Calculated properties

formula  symmetry  system  method  remark  result
Co3Cu  P-6m2  -  DFT-PBEsol  -  DOS within ~0.4 eV of EF 0.973 states/eV per atom; spin polarization around the Fermi energy -50.26 %; shear modulus (VRH average) 94.17 GPa; VRH-averaged elastic modulus E 247.1 GPa; single-crystal elastic constant C11 372.1 GPa; single-crystal elastic constant C12 189.2 GPa
MoPtTaTi  I4/mmm  -  DFT (LDA)  doubtful: it includes the strain energy of another functional's geometry  formation enthalpy -0.5 eV/atom
GaMgNiSr  R3m  -  MS-PBEl  -  DOS within ~0.2 eV of EF 0.545 states/eV per atom; average Fermi velocity 5.226 10⁵ m/s
CoNi₂Sn₄  C2/m  (001) surface, 10.0 Å film  r2SCAN+rVV10  -  DOS within ~0.2 eV of EF 0.513 states/eV per atom
BFe₂Rh₆  Fm3̄m  (111) surface, 4.5 Å film  DFT-HSE06  doubtful  WF 4.7 eV
AlCa₄Ga₂  R3̄m  (101̄1) surface, 8.7 Å film  DFT-r2SCAN  -  average nearest-neighbour interatomic distance 3.034 angstrom; distance between the top and bottom atomic planes of the slab 7.802 angstrom; smallest interatomic separation 2.958 angstrom
Hf2ZnC  Cmcm  (001) surface, 8.9 Å film  r2SCAN+SOC  -  DOS within ~0.2 eV of EF 0.459 states/eV per atom
cubic CaF₆Zr  -  (001) surface, 12.8 Å film  r2SCAN+D3(BJ)  -  theoretical direct gap Eg,dir 7.321 eV
BrHIY  P3̄m1  -  SevenNet-0+D3(BJ) (machine-learned potential)  -  B0 29 GPa
Sc2InAlN4  P4mm  Pb substituting for Sc (site 2 of 2), 1 in 8  r2SCAN+rVV10  doubtful: the moment doesn't fit the electron count, so bands are partly filled on this k-mesh  total spin moment per cell 0.762 μB; maximum site-projected spin moment 0.149 μB
B₄Nb₂Ta  Immm  -  OFR2  -  mean atomic volume 10 A^3/atom
AlAs₃In₂  P2₁  Fe substitutional on Al, 1 in 4  r2SCAN+rVV10  -  total spin moment per cell 5 μB; maximum site-projected spin moment 3.636 μB
Ir₂SbSnSr  P4/nmm  -  PET-OMAD-S (machine-learned potential)  -  shear modulus (VRH average) 35.87 GPa; VRH-averaged elastic modulus E 97.48 GPa; single-crystal elastic constant C11 143.5 GPa; single-crystal elastic constant C12 87.41 GPa; single-crystal elastic constant C13 102.3 GPa; single-crystal elastic constant C33 180.8 GPa
AuGe₂Zr₂  P4/mbm  (100) surface, 6.8 Å film  HISS  -  theoretical electronic band gap 0.0 eV
GeNiPt  P4/nmm  neutral antisite Ni on the Ge sublattice, 24-atom cell  v2-sregTM  -  DOS within ~0.4 eV of EF 0.444 states/eV per atom; spin polarization around the Fermi energy -30.38 %; total spin moment per cell 1.907 μB; maximum site-projected spin moment 0.896 μB
CsCl-type FeSi  -  Mo substitutional on Fe, 1 in 16  DFT-r2SCAN  -  lattice parameter along the a axis 2.750 angstrom; average nearest-neighbor distance at the 8-coordinate dopant site 2.432 angstrom; relative change in volume per atom 2.485 %
AsS₃Sc  P2₁/m  -  DFT (LDA)  doubtful: it includes the strain energy of another functional's geometry  formation enthalpy -1.1 eV/atom
AsIn  -  Cl substitutional on As, 1 in 16  r2SCAN+rVV10  doubtful  substitutional energy 0.9 eV
Ag₄Se₄Ti  I4̄  Te substitutional on Se, 1 in 20  DFT-HSE06  -  theoretical largest energy gap near the Fermi level 1.938 eV; theoretical energy separation between the highest filled and lowest empty states 1.938 eV
GeO₄Zr  I4₁/amd  (110) surface, 4.7 Å film  DFT-PBEsol  -  electron affinity 4.4 eV
CdHgTe₂  Pnma  (001) surface, 18.0 Å film  TASK  -  E_vac − E_VBM 5.1 eV
AgNiO₂  C2/m  (100) surface, 5.2 Å film  DFT-HSE06  -  maximum site-projected spin moment 0.896 μB
NbO₅V  Pnma  S substitutional on O (site 4 of 4), 1 in 20  PBEsol+U  -  theoretical largest energy gap near the Fermi level 1.330 eV; theoretical energy separation between the highest filled and lowest empty states 1.330 eV
YScIrNi  F-43m  (110) surface, 11.6 Å film  HISS  doubtful: it includes the strain energy of another functional's geometry  γ_surf 1.4 J m⁻²